Calculations on a (110) slab of AuInSn [I4mm, No. 107] (4.7 Å film) with GGA-PBE yield an E_vac − E_F of 4.23 eV.
Calculations on a (001) slab of FeB-type LaSi (5.9 Å film) with PBE+D3 yield an E_vac − E_F of 2.87 eV.
With SCAN, we obtain for a (11-20) slab of BeSnAs2 [R3m, No. 160] (6.0 Å film) an E_vac − E_F of 5.38 eV.
With GGA-PBE, we obtain for the (100) surface of Pt2Pd3 [C2/m] (8.1 Å film) an E_vac − E_F of 5.17 eV.
Calculations on a (110) film of MnFePdSi (about 8 Å thick, with Cu for the outermost Fe) with GGA-PBEsol yield an E_vac − E_F of 4.71 eV.
With r²SCAN, we obtain for the (11-20) surface of Au2InSnBi2 [R3m] (9.4 Å film) an E_vac − E_F of 4.31 eV.
Calculations on a (110) slab of AgCdIn [Fmmm, No. 69] (9.3 Å film) with LDA yield an E_vac − E_F of 4.51 eV.
Calculations on the (11-20) surface of NbSiC2 [R3m] (4.8 Å film) with GGA-PBE yield an E_vac − E_F of 4.27 eV.
Calculations on a (010) slab of MoPt2-type VPt2 (9.5 Å film) with GGA-PBE yield an E_vac − E_F of 4.76 eV.
Calculations on a (100) film of CoGe (about 11 Å thick, with Ni for the outermost Co) with GGA-PBEsol yield an E_vac − E_F of 4.75 eV.
Calculations on a (010) film of NiCu2 (about 7 Å thick, with Al for the outermost Cu) with GGA-PBE yield an E_vac − E_F of 4.47 eV.
Calculations on the (001) surface of CaAg [Cmcm] (13.7 Å film) with r²SCAN yield an E_vac − E_F of 3.02 eV.